Q: What does MACE-MPA-0+D3(BJ) (machine-learned potential) give for Mg2GeO4 in Cmc21?
A: The compression modulus is 158 GPa.
When Mg2GeO4 (olivine, Pnma) is measured, the bulk modulus is 120 GPa (single crystal, 298 K, adiabatic).

Task: estimate the r²SCAN result for N4Nb3Zr3 in R32, #155 (on the lattice of Zr3Mo3N4).
Answer: D(E) averaged from about 0.2 eV below to about 0.2 eV above EF 0.498 states/eV per atom

Task: estimate the HSE12s result for Al2NbTi in Pmn2_1, #31.
Answer: average volume per atom 16.2 Å³/atom

Task: estimate the r2SCAN+D3(BJ)-ATM result for F6FrOs in R-3m, #166 (+1% biaxial strain in the (10-10) plane).
Answer: average volume per atom 19.5 Å³/atom

Task: estimate the GGA-PBEsol result for F6Li2MoNa in R-3, #148 (remark: doubtful).
Answer: hole effective mass (harmonic mean over directions) 9.060 m_0

Q: What does GGA-PBEsol give for B3InP3Sb in R3m, #160 (remark: without LO-TO splitting)?
A: The ω_max(Γ) is 738 1/cm.

Task: estimate the r²SCAN result for Rh3Sr2Zn in R-3m, #166 (on the lattice of La2Rh3Zn).
Answer: ρ0λ along c 83.39 10⁻¹⁶ Ω m²

Task: estimate the GGA-PBEsol result for Br4Cl2Li2Re in P-1, #2 (remark: not the ground state).
Answer: net magnetization 0.33 μB per atom